[PBEsol ΔSCF on r²SCAN+rVV10 geometries] clean m-HfO₂(-111), surface Hf atom (bonded to 6 O, and to N of the adsorbate; 0.8 Å below the adsorbate-free surface's top heavy atom) beside intact adsorbed SiMe3(NMe2), 0.76 nm⁻² coverage (remark: its lab check passed, but had no case like this; its calibration, in a metal, may not carry over; less sure for a transition metal in a compound): EB(Hf 4f7/2) (adsorbate-free surface E_vac = 0, calibrated to one experimental line) = 21.13 eV